Calculated properties

MACE-MPA-0 (machine-learned potential) gives ScNbO₄ (scandium orthoniobate) (C2/m) a minimum optical phonon frequency ω_min at the Γ point (imaginary modes negative) of 82.34 1/cm.